Computed values

1. O-vacancy–H complex near the interface of SiO2 on the basal polar faces of 4H-SiC, depth 5.0 Å from interface 1 into amorphous SiO2, 4H-SiC Si face (0001): HSE (remark: one site in one model; one charge is only metastable; this method missed its lab check) thermodynamic transition level ε(0/-1) relative to the 4H-SiC valence band maximum 3.20 eV